## monolayer PdS2 on NiAl(110)
r2SCAN+rVV10 results
remark: the sheet didn't stay whole
unrelaxed work of separation: 1.88 J/m²
spacing: 2.03 Å
work function of the contact: 4.87 eV
change of vacuum level on adding the sheet: 0.532 eV

## monolayer GaSe/Os(0001)
r2SCAN+rVV10 results
unrelaxed work of separation: 0.912 J/m²
spacing: 2.47 Å
work function of the contact: 5.46 eV
change of vacuum level on adding the sheet: -1.29 eV